r2SCAN+rVV10 predicts that Au$_3$TaTe$_4$ (P-43m) has an atomic volume of 30 Å³/atom.